Computed values

## YScAu₂O₆ (space group P2/m, monoclinic)
SevenNet-0 (machine-learned potential) results
E_f: -1.8 eV/atom

## YNbP₂ (space group R3̄m, rhombohedral), on the lattice of YHfP2
LDA results
density of states N(E) averaged over approximately EF ± 0.2 eV: 0.397 states/eV per atom
Fermi velocity averaged over the Fermi surface: 4.238 10⁵ m/s